Computed values

bixbyite In2O3 (Ia-3), Tc on In's site, charge +2, spin 1, on the In site with 6 O at a mean 2.19 Å, about C2 symmetry, nucleus: In with 6 O at 2.10 to 2.37 Å, 3.41 Å from the atom with the most spin, mean of 2 alike
functional: DD-PBE0 on HSE06 geometries
remark: the isotropic part lacks core polarization
isotropic part of the ¹¹⁵In hyperfine interaction: 40.7 MHz
axial component of the ¹¹⁵In hyperfine tensor, (A∥ − a_iso)/2: 1.50 MHz

ZB InP, P-N pair (P_In–N_P), charge +1, spin 1/2, about C3v symmetry, nucleus: In with 4 P at 2.54 to 2.61 Å, 7.05 Å from the atom with the most spin, mean of 3 alike
functional: HSE06
remark: this charge is never the stable one; the isotropic part lacks core polarization
isotropic part of the ¹¹⁵In hyperfine interaction: 15.5 MHz
axial component of the ¹¹⁵In hyperfine tensor, (A∥ − a_iso)/2: 1.63 MHz

InGaZnO4 (P2/m), Rh on Ga's site, Ga and Zn ordered in rows, charge -1, spin 1/2, about Cs symmetry, nucleus: In with 6 O at 2.15 to 2.23 Å, 3.63 Å from the atom with the most spin, mean of 2 alike
functional: HSE06
remark: the isotropic part lacks core polarization
isotropic part of the ¹¹⁵In hyperfine interaction: -4.92 MHz
axial component of the ¹¹⁵In hyperfine tensor, (A∥ − a_iso)/2: 0.29 MHz